First-principles data

HSE06 ΔSCF on r2SCAN+rVV10 geometries run on hydroxylated monoclinic HfO2(001) surface (7.6 bridging OH/nm²), surface O atom (bonded to H and 2 Hf; donating an H bond to O; 0.7 Å below the surface's top heavy atom; one of 4 alike) (remark: its lab check passed, but had no case like this) finished: core-level O 1s binding energy (from the vacuum level, calibrated to one measured line) = 536.59 eV, core-level O 1s binding-energy shift (relative to the substrate's own line) = 1.28 eV
PBEsol ΔSCF on r2SCAN+rVV10 geometries run on (101) surface of α-cristobalite SiO2 with a single-silanol density of 4.9 nm⁻², surface O atom (bonded to Si, and to In of the adsorbate; accepting an H bond from O; 0.3 Å below the adsorbate-free surface's top heavy atom) beside the adsorbed product of the step O-InMe2* + O3 → O-InMe(CH2-OOOH)* (earlier: InMe3 binds at O-H and loses Me as CH4), coverage 0.61 × 10¹⁴ cm⁻² (remark: its lab check passed, but had no case like this; the product may have lower forms) finished: core-level O 1s binding energy (from the vacuum level of the adsorbate-free surface, calibrated to one measured line) = 536.56 eV, core-level O 1s binding-energy shift (relative to the substrate's own line) = -1.38 eV